formula, symmetry, case, method, remark, result
"(2,4-dimethylpentadienyl)(ethylcyclopentadienyl)ruthenium adsorbed on β-Si3N4(0001) with 6.0 NH2 and 6.0 NH per nm²", -, "coverage 0.67 per nm², intact", r2SCAN+rVV10, not checked against measurements, adsorption energy (negative if bound) -0.73 eV
ZB indium(III) phosphide, -, "boron incorporated on the indium sublattice (BIn), charge 0, Td symmetry, local vibrational mode: the highest of 2, 3-fold degenerate", DFT (r2SCAN), -, "fractional contribution of the defect's boron atom to the kinetic energy of the mode 0.85; squared amplitude of the normalized mass-weighted eigenvector on a P atom 2.10 Å from the defect B, largest of 4 such values 0.04; fraction of the mode's kinetic energy on a P atom 2.10 Å from the defect's B atom (2nd largest fraction among 4 such atoms) 0.04; 3rd largest fractional contribution to the mode kinetic energy among the 4 P neighbors 2.10 Å away from the B of the defect 0.04; kinetic energy fraction of the mode localized on the 4th largest contributor of the 4 P neighbors at 2.10 Å from the defect B 0.04"
platinum, Fm-3m, substitutional Al on the Pt site at the maximum of the generalized stacking fault energy (GSFE) curve for 1/6[11-2] slip on the (111) plane, PBEsol on r2SCAN geometries, not checked against measurements, "ΔE_seg (site adjacent to the fault plane, nearest position, negative = segregation favored) 0.008 eV; segregation energy at the lowest-energy site near the fault (negative = bound) -0.044 eV"
Ce-doped tetragonal Hf0.5Zr0.5O2 (P42/nmc) with 12.5% of the cation sites substituted, -, "clamped to the polar phase's (111) plane at -2% biaxial strain, in its own lowest orientation, one quasi-random Hf14Zr14Ce4O64 cell", r2SCAN+rVV10, "the tetragonal cell is distorted, and is tetragonal only on average", density 8.113 g cm⁻³; effective polar phonon frequency 217 cm-1
an intermediate of the gas-phase ligand exchange Al(CH3CH(CH3)O)(CH3)2 + AlCl3 → Al(CH3CH(CH3)O)(CH3)Cl + Al(CH3)Cl2, -, "singlet, with both the old and the new bonds", ωB97M-V//ωB97X-D3(BJ), not checked against measurements, relative enthalpy ΔH at 298 K (isolated reactants taken as zero) -115.6 kJ/mol
substitutional F on the O site in amorphous Ga-Zn-O (Ga:Zn = 2:1), -, "at an O site originally bonded to Ga at 1.84 Å, Ga at 1.86 Å, Ga at 1.89 Å", DFT (r2SCAN), a learned potential made the glass; not checked against measurements; one site in one model, "reaction energy for filling the oxygen vacancy with ½F2 (charge state 0 → +1, Fermi level at the CBM, negative if favorable) -4.21 eV; reaction energy for filling the oxygen vacancy with ½F2 (charge state +2 → +1, Fermi level at the CBM, negative if favorable) -4.99 eV"
α-quartz silicon dioxide, -, "complex formed by an oxygen-site vacancy and magnesium incorporated on the silicon sublattice (VO–MgSi), charge -1, spin 1/2, about C1 symmetry, nucleus: O with 1 Si at 1.56 Å and 1 Mg at 1.85 Å, 3.99 Å from the atom with the most spin", r2SCAN on HSE06 geometries, in a test radical the isotropic part was over 25% off the all-electron value, "isotropic part of the ¹⁷O hyperfine tensor -8.57 MHz; axial component of the ¹⁷O hyperfine tensor, (A∥ − A_iso)/2 -1.68 MHz"
a parallel bilayer of MgCl2 on H-MoTe2 sliding from AbA BcA to AbA CaB stacking, -, "sites lettered from the bottom, anions in capitals, strained to a common lattice", rev-vdW-DF2, not checked against measurements; sensitive to the choice of valence shells, interlayer binding energy (in AbA BcA stacking) 15.14 meV/Å²; sliding barrier (out of AbA BcA stacking) 13.57 meV per unit cell; sliding barrier per area (out of AbA BcA stacking) 1.237 meV/Å²; interlayer slip barrier from AbA CaB stacking 5.52 meV per unit cell; peak interlayer shear stress (out of AbA BcA stacking) 267 MPa
Cu substituting for Al at the (211) twin boundary in θ-CuAl2, -, 2.71 solute atoms per nm², DFT (r2SCAN), may include another fault beside the boundary, closest Cu-Al approach 2.44 Å; shortest Cu–Cu interatomic distance 2.45 Å; net atomic charge of the Cu solute from Bader analysis -0.88 e; change in grain boundary normal expansion with respect to the clean boundary -0.08 Å
4H-silicon carbide, P63mc, "complex formed by oxygen in an interstitial position and nitrogen in an interstitial position (O_i–N_i), in its lowest form at each charge", DD-r2SCAN, not checked against measurements, "relaxation volume at charge +2, Fermi level at the top of the valence band 17.0 Å3; relaxation volume in charge state +2 with the Fermi level at the conduction band minimum 18.0 Å3; gradient of formation energy against tensile biaxial strain, (001) plane, charge +2, p-type limit (EF at VBM) -307 meV/%; strain sensitivity of the defect formation energy under [100] uniaxial tensile stress, signed minimum over orientations (q = +2, Fermi level at VBM) -162 meV/%; formation energy change per unit tensile strain under [100] uniaxial stress, highest value over orientations, q = +2, EF at the valence band maximum -44 meV/%"
"bare Si0.5Ge0.5(001)-2×1 surface, epitaxially strained to silicon (−2.0%)", -, "reaction Si2H6(g) → Si2H5* + H* (dissociative adsorption) at the two atoms of one dimer (bare Si and bare Si), 2.36 nm² cell", RPBE//r2SCAN+rVV10, not checked against measurements; one random arrangement of the alloy, "pre-reaction adsorption energy, negative when bound 0.10 eV; reaction energy from separated reactants to product -1.50 eV"
one Pt atom adsorbed on O-covered TiN(111) (1 ML O at the positions of the next N plane), -, -, r2SCAN+rVV10, "this method missed its lab check on metal adatoms; the adatom is metastable, as it's lower once it enters or rearranges the surface; an idealized termination", adsorption energy referenced to the isolated gas-phase atom (negative if bound) -1.985 eV
cubic STO, -, indium incorporated on the titanium sublattice (InTi), DFT (r2SCAN), -, "nearest-neighbour In–O distance, charge state -1 2.08 Å; In off-site displacement, q = -1 0.00 Å"
[Ru(NH3)(H2O)5]⁴⁺(aq), -, "octahedral, triplet", B3LYP-D4/C-PCM with no outer waters, -, length of the O–H bond to the most positive H atom 0.978 Å; vibrational ZPE 444.1 kJ/mol; ruthenium coordination number (CN) 6
one Re atom on free-standing monolayer 1H-MoS2 with a vacancy of one Mo and all its six S neighbours, -, -, rev-vdW-DF2 on r2SCAN+rVV10 geometries, the same calculation in r2SCAN+rVV10 missed its lab check; includes a lasting relaxation of the sheet; the empty opening is metastable; a second code binds it more weakly; a lower state that displaces an atom of the sheet isn't counted, "Eb at the lowest-energy site, relative to the free atom (positive = bound) 8.22 eV"
non-crystalline In–Ga–Zn oxide with [In]:[Ga]:[Zn] = 1:3:6, -, "O atom (bonded to 2 Ga and 2 Zn; 3.23 Å from the defect) at interstitial H (charge +1; as a hydroxyl; nearest metals Zn at 2.4 Å, Zn at 2.5 Å, Zn at 2.7 Å, Ga at 2.9 Å and In at 2.9 Å)", DFT (r2SCAN), such values missed their lab check; a learned potential made the glass, C_Q (e²qQ/h) of ¹⁷O 2.68 MHz; quadrupolar asymmetry parameter ηQ 0.57
PtCu3, Pm-3m, "anti-phase boundary on the (111) plane, with a shift of 1/2[1-10]", DFT (r2SCAN), rough, expansion normal to the fault plane 0.00 Å
Ta at the symmetric [1-100] tilt grain boundary with (11-22) boundary plane in hcp Ru, -, "substituting for Ru 2.3 Å from the boundary plane, one solute atom per 0.95 nm²", DFT (r2SCAN), this method missed its lab check, energy change on moving the solute from a substitutional site in bulk Ru to the segregation site -0.12 eV
wurtzite-structure ZnO containing 16.7 at.% lithium and 16.7 at.% scandium relative to total cations, -, "stress-free, one quasi-random Zn32Li8Sc8O48 cell, single domain", r2SCAN+rVV10, not checked against measurements, C11 171 GPa; C12 112 GPa; C13 98 GPa; C33 129 GPa; C44 42 GPa
unsupported 5-cation-layer HfO2 (100) slab cleaved from the monoclinic P21/c phase, -, bare, LDA on r2SCAN+rVV10 geometries, not checked against measurements, surface energy γ (mean of both faces) 2.29 J/m^2; energy measured from that of the bulk P21/c monoclinic structure 778.7 meV per cation; abs. face-to-face vacuum-level offset 0.21 eV
wurtzite-structure Al0.75Sc0.25N containing 2.08 at.% zinc and 2.08 at.% hafnium relative to total cations, -, "stress-free, one quasi-random Al34Sc12HfZnN48 cell", r2SCAN+rVV10, -, c-axis longitudinal speed of sound under open-circuit conditions 8.98 km s⁻¹
w-GaN:Y with Y at 16.7% of cation sites, -, "(0001) film at -1% biaxial strain, one quasi-random Ga40Y8N48 cell", DFT-PBEsol, the same calculation in r2SCAN+rVV10 missed its lab check, "basal-plane high-frequency permittivity ε∞,11, 3 ∥ c 6.21; ε∞,∥ 6.39"
fluorinated wurtzite ZnO(10-10) with 11.9 F/nm², -, "ligand transfer F* + HBr → Br* + HF, which hands Br to a top Zn atom (originally bonded to 4 F and 1 O), 1.34 nm² cell", rev-vdW-DF2//r2SCAN+rVV10, "not checked against measurements; the surface is metastable, as it has a lower form", "binding energy of the reactant on the surface before reaction (negative if bound) -0.28 eV; overall reaction energy, separated reactants to separated products -0.69 eV; reaction energy with products still adsorbed, relative to the separated reactants -0.84 eV; E_des of the gaseous product 0.15 eV"
amorphous InGaZnO4 of low density (4.75 g/cm³), -, "O atom (bonded to 2 Ga and 1 Zn; 3.03 Å from the defect) at interstitial H (charge -1; as H on metal; nearest metals In at 1.7 Å, Ga at 2.8 Å, Ga at 3.5 Å and Zn at 3.7 Å)", DFT (r2SCAN), "not checked against measurements; a learned potential made the glass; usually not the lowest form at this charge; without the cell's charged background, about 0.2 eV higher per unit of positive charge; with the core hole its sign may differ", "O 1s binding energy shift in the initial-state approximation, relative to the O mean in the pristine film 0.33 eV; O 1s binding energy shift without final-state effects, relative to the same atom in the absence of the defect -0.15 eV"